Computed values

isolated neutral H–P diatomic system, lowest of the calculated electronic states by scalar-relativistic r2SCAN → ε_HOMO(R = 1.2 Å) -6.59 eV